Computed values

BaRhAl6 (P4/mmm, No. 123), Rh_Al (q = 0) (next to 5 Al), 32-atom cell, chemical potentials of the pure elements | HSE06 (remark: doubtful: it includes the strain energy of another functional's geometry) | formation energy -0.71 eV
Co4CuAgSn8 (C2/m) | PBEsol | formation energy -0.09 eV per atom